Calculated properties

Crystal; Symmetry; Theory; Formation energy from the elements [eV atom⁻¹]
CsCl-type GdAl; Pm3̄m; r2SCAN meta-GGA; -0.40